Simulation summary

We ran r2SCAN+rVV10 shifted to the HSE06 gap on C5H7ClN2NiO4 in Pna2_1, no. 33 and found that its refractive index extrapolated to infinite wavelength is 1.72, its electronic dielectric constant is 2.95, its refractive index at 589 nm is 1.76, its long-wavelength birefringence is 0.163, its refractive-index anisotropy at 589 nm is 0.175 and its Abbe value is 24.
When lanthanum neptunium plutonium nitride (La2NpPuN6) in P2_1/c, no. 14 is calculated with r2SCAN shifted to the HSE06 gap, the refractive index extrapolated to infinite wavelength is 2.96, the electronic dielectric constant is 8.77, the refractive index at 589 nm is 3.37, the long-wavelength birefringence is 0.200, the refractive-index anisotropy at 589 nm is 0.247 and the energy at which direct absorption first reaches 1 per micrometre is 2.15 eV.
When Mo2O13P3 in C2/c, no. 15 is calculated with r2SCAN+U shifted to the HSE06 gap, the refractive index extrapolated to infinite wavelength is 3.45, the electronic dielectric constant is 11.9, the refractive index at 589 nm is 1.84, the long-wavelength birefringence is 3.068, the refractive-index anisotropy at 589 nm is 0.437 and the energy at which direct absorption first reaches 1 per micrometre is 0.27 eV.
When Cs4IO5 in I4 is calculated with r2SCAN+rVV10 shifted to the HSE06 gap, the refractive index extrapolated to infinite wavelength is 1.83, the electronic dielectric constant is 3.34, the refractive index at 589 nm is 1.87, the long-wavelength birefringence is 0.115, the refractive-index anisotropy at 589 nm is 0.142 and the energy at which direct absorption first reaches 1 per micrometre is 3.01 eV.
We ran r2SCAN+rVV10 shifted to the HSE06 gap on C30H32N2 in P-1 and found that its refractive index extrapolated to infinite wavelength is 1.74, its electronic dielectric constant is 3.01, its refractive index at 589 nm is 1.77, its long-wavelength birefringence is 0.160, its refractive-index anisotropy at 589 nm is 0.177 and its Abbe value is 28.
We ran r2SCAN shifted to the HSE06 gap on copper titanium telluride (Cu4TiTe4) in I-42m, no. 121 and found that its refractive index extrapolated to infinite wavelength is 3.33, its electronic dielectric constant is 11.1, its refractive index at 589 nm is 5.07, its long-wavelength birefringence is 0.046, its refractive-index anisotropy at 589 nm is 0.353 and its energy at which direct absorption first reaches 1 per micrometre is 1.91 eV.
We ran r2SCAN+rVV10 shifted to the HSE06 gap on KZnNpSe3 in Cmcm and found that its refractive index extrapolated to infinite wavelength is 2.41, its electronic dielectric constant is 5.80, its refractive index at 589 nm is 2.64, its long-wavelength birefringence is 0.332, its refractive-index anisotropy at 589 nm is 0.586 and its energy at which direct absorption first reaches 1 per micrometre is 1.80 eV.
We ran r2SCAN shifted to the HSE06 gap+SOC on YPbSbI2 in P3m1, no. 156 and found that its refractive index extrapolated to infinite wavelength is 3.01, its electronic dielectric constant is 9.08, its refractive index at 589 nm is 3.86, its long-wavelength birefringence is 0.088, its refractive-index anisotropy at 589 nm is 0.469 and its energy at which direct absorption first reaches 1 per micrometre is 1.87 eV.